Computed values

When gaseous AlCl(NMe2)2 (name: chlorobis(dimethylamido)aluminium) is calculated with binary-encounter-Bethe (BEB) theory on Hartree-Fock orbitals with an ωB97M-V threshold (remark: not checked against measurements), the ⟨σ_ion v⟩ for Maxwellian electrons at kT_e = 2 eV is 5.7e-16 m³/s, the ⟨σ_ion v⟩ for Maxwellian electrons at kT_e = 3 eV is 4.2e-15 m³/s, the ⟨σ_ion v⟩ for Maxwellian electrons at kT_e = 5 eV is 2.7e-14 m³/s and the ⟨σ_ion v⟩ for Maxwellian electrons at kT_e = 10 eV is 1.4e-13 m³/s.

When gaseous HfMe3 (name: trimethylhafnium) is calculated with binary-encounter-Bethe (BEB) theory on Hartree-Fock orbitals with an ωB97M-V threshold (remark: not checked against measurements; Hartree-Fock's electronic state may differ from DFT's), the ⟨σ_ion v⟩ for Maxwellian electrons at kT_e = 2 eV is 1.1e-15 m³/s, the ⟨σ_ion v⟩ for Maxwellian electrons at kT_e = 3 eV is 5.5e-15 m³/s, the ⟨σ_ion v⟩ for Maxwellian electrons at kT_e = 5 eV is 2.7e-14 m³/s and the ⟨σ_ion v⟩ for Maxwellian electrons at kT_e = 10 eV is 1.2e-13 m³/s.

We ran binary-encounter-Bethe (BEB) theory on Hartree-Fock orbitals with an ωB97M-V threshold on gaseous MoOF3 (name: trifluorooxomolybdenum) (remark: not checked against measurements; Hartree-Fock's electronic state may differ from DFT's) and found that its ⟨σ_ion v⟩ for Maxwellian electrons at kT_e = 2 eV is 4e-17 m³/s, its ⟨σ_ion v⟩ for Maxwellian electrons at kT_e = 3 eV is 4.1e-16 m³/s, its ⟨σ_ion v⟩ for Maxwellian electrons at kT_e = 5 eV is 3.8e-15 m³/s and its ⟨σ_ion v⟩ for Maxwellian electrons at kT_e = 10 eV is 2.9e-14 m³/s.

When gaseous As(vinyl)3 (name: trivinylarsine) is calculated with binary-encounter-Bethe (BEB) theory on Hartree-Fock orbitals with an ωB97M-V threshold (remark: not checked against measurements), the ⟨σ_ion v⟩ for Maxwellian electrons at kT_e = 2 eV is 7.2e-16 m³/s, the ⟨σ_ion v⟩ for Maxwellian electrons at kT_e = 3 eV is 5e-15 m³/s, the ⟨σ_ion v⟩ for Maxwellian electrons at kT_e = 5 eV is 2.9e-14 m³/s and the ⟨σ_ion v⟩ for Maxwellian electrons at kT_e = 10 eV is 1.4e-13 m³/s.